TiMo4Co (C2/m) was studied in PET-OMat-S (machine-learned potential), where its bulk modulus equals 202 GPa. Within SevenNet-0 (machine-learned potential), PdRuF6 (P-3) is found to have a bulk modulus of 21 GPa. Within EAM (force field), FeAu5 (Cmmm) (remark: not the ground state) is found to have a bulk modulus of 178 GPa. Within GGA-PBEsol, BeHgSiSe4 (I-4) (on the lattice of BeHgGeSe4) is found to have a bulk modulus of 40 GPa. HgCd2S2Se (P3m1) was studied in r²SCAN, where its bulk modulus equals 57 GPa. Within MACE-MPA-0 (machine-learned potential), La3HgO (Pm-3m) is found to have a bulk modulus of 68 GPa. ordered Hf0.5Zr0.25Ti0.25Si (Pm) was studied in SevenNet-0 (machine-learned potential), where its bulk modulus equals 147 GPa. disodium selenide (Cmcm) (on the lattice of Ag2Se) was studied in GGA-PBEsol, where its bulk modulus equals 32 GPa.